DFT results

gaseous AlC3Cl2H9OSi in the saturated vapor over solid Al2(OSiMe3)2Cl4 (molecular solid crystallizing in P21/c, primitive cell containing 2 formula units) was studied in r²SCAN-D4//rev-vdW-DF2 (remark: the same calculation in rev-vdW-DF2 missed its lab check on differences between like compounds; melting and decomposition are ignored; this method overstates metal-organics' vapor pressures, on average over tenfold), where its mole fraction (at the temperature where the vapor pressure is 1 Torr) equals 5e-17.